Within WC, an Al atom occupying a Mg lattice site (next to 6 Se) in trigonal Mg3SSe2 (No. 164) (with 16.7% aluminum) (remark: doubtful) is found to have a net spin moment of the cell of 0.138 μB and a largest spin moment on one atom of 0.034 μB.
A N atom occupying an O lattice site (next to 3 Cd and 1 Sn) in monoclinic cadmium metastannate (CdSnO3) (No. 12) (with 8.33% nitrogen) was studied in LDA, where its net spin moment of the cell equals 1.053 μB and its largest spin moment on one atom equals 0.718 μB.
Within PBEsol, a Hf atom occupying an In lattice site in orthorhombic In2Ga5P7 (No. 44) (on 1 of 4 sublattice sites) (remark: doubtful: the moment doesn't fit the electron count, so bands are partly filled on this k-mesh) is found to have a net spin moment of the cell of 0.556 μB and a largest spin moment on one atom of 0.133 μB.
A neutral N vacancy defect (next to 1 Al, 2 Ga and 1 Sc) in monoclinic ScGaAl2N4 (No. 6) (32 atoms per supercell) was studied in r2SCAN, where its net spin moment of the cell equals 1 μB and its largest spin moment on one atom equals 0.087 μB.